| compound | symmetry | system | method | net magnetic moment [μB per atom] |
|---|---|---|---|---|
| C12H11Cl3CoN6 | P-1 | under 1 GPa | SCAN0 | 0.1 |